{"compound": "At1 Br3", "space_group": "Cmc2_1", "system": "at the lattice parameters of AtCl3", "method": "PET-MAD-S 1.6+D3(BJ) (machine-learned potential)", "lowest zone-center optical phonon frequency (negative if imaginary) [cm-1]": 12.52}
{"compound": "HfNi4", "space_group": "I4/m", "system": "on the lattice of TaNi4", "method": "HSE06", "lowest zone-center optical phonon frequency (negative if imaginary) [cm-1]": 159.8}
{"compound": "HfSnO4", "space_group": "I-4m2", "method": "revTPSS", "calculated Eg (direct) [eV]": 3.546}
{"compound": "Mo1 Se4 V1", "space_group": "P-6m2", "method": "r2SCAN+rVV10", "net magnetic moment μ [μB per atom]": 0.2}
{"compound": "Ni4 Pd1 Pt1", "space_group": "F-43m", "method": "r²SCAN", "density of states within about 0.2 eV of the Fermi energy [states/eV per atom]": 1.451, "spin polarization P close to the Fermi level [%]": -83.32, "polycrystalline shear modulus in the Voigt-Reuss-Hill approximation [GPa]": 28.89, "Hill-averaged Young's modulus [GPa]": 82.94, "elastic stiffness coefficient c11 [GPa]": 287.5, "elastic stiffness coefficient c12 [GPa]": 177.4}
{"compound": "Al1 Cu2 Ti1", "space_group": "Fm-3m", "system": "biaxially strained by +1% in the (110) plane", "method": "HSE06", "calculated E_gap [eV]": 0.0}
{"compound": "As1 Ba1 Ga1", "space_group": "P3m1", "system": "at the lattice parameters of BaGaSb", "method": "r²SCAN", "calculated Eg (direct) [eV]": 0.974}
{"compound": "Au1 Ge1 Sb1", "space_group": "P3m1", "method": "rev-vdW-DF2", "density of states within about 0.4 eV of the Fermi energy [states/eV per atom]": 0.459}